According to HSEsol, ReVZr2 (No. 166) has a net magnetization of 0.0 Bohr magnetons per atom.
At the PBEsol level, MnKCsF2Cl4 (No. 119) shows a net magnetization of 0.3 Bohr magnetons per atom.
According to rev-vdW-DF2+U, CaNi4O8 (R-3m) (-1.5% uniaxial strain along [0001], other dimensions held) has a net magnetization of 0.2 Bohr magnetons per atom.
At the HISS level, Bi2CeLi3 (No. 164) (-0.75% biaxial strain in the (10-10) plane) shows a net magnetization of 0.2 Bohr magnetons per atom.